Computed values

Crystal  Symmetry  Method  Result
monoclinic Ce2EuSi2S8  Cc  r2SCAN meta-GGA  mean Bader charge on cerium atoms 1.95 e; mean Bader charge on europium atoms 1.59 e; mean Bader charge on silicon atoms 2.71 e; mean Bader charge on sulfur atoms -1.36 e
Rb2PdSe2  Immm  r2SCAN+rVV10  mean Bader charge on rubidium atoms 0.78 e; mean Bader charge on palladium atoms 0.05 e; mean Bader charge on selenium atoms -0.80 e
monoclinic LaInGeSe4  P21  r2SCAN+rVV10  mean Bader charge on lanthanum atoms 1.86 e; mean Bader charge on indium atoms 0.69 e; mean Bader charge on germanium atoms 0.96 e; mean Bader charge on selenium atoms -0.88 e
rhombohedral Mo15Se19  R-3c  r2SCAN meta-GGA  mean Bader charge on molybdenum atoms 0.84 e; mean Bader charge on selenium atoms -0.66 e
triclinic C17H14BrMnN2O4S  P-1  r2SCAN+rVV10  mean Bader charge on nitrogen atoms -1.30 e; mean Bader charge on hydrogen atoms 0.08 e; mean Bader charge on manganese atoms 1.20 e; mean Bader charge on carbon atoms 0.33 e; mean Bader charge on oxygen atoms -1.21 e; mean Bader charge on sulfur atoms 0.09 e
orthorhombic LiZnIn2Br5  Cmc21  r2SCAN+rVV10  mean Bader charge on lithium atoms 0.91 e; mean Bader charge on zinc atoms 1.02 e; mean Bader charge on indium atoms 0.73 e; mean Bader charge on bromine atoms -0.68 e
monoclinic La2C2Cl  C2/c  r2SCAN meta-GGA  mean Bader charge on lanthanum atoms 1.64 e; mean Bader charge on carbon atoms -1.20 e; mean Bader charge on chlorine atoms -0.88 e
orthorhombic TaRu3  Imm2  r2SCAN meta-GGA  mean Bader charge on tantalum atoms 1.21 e; mean Bader charge on ruthenium atoms -0.40 e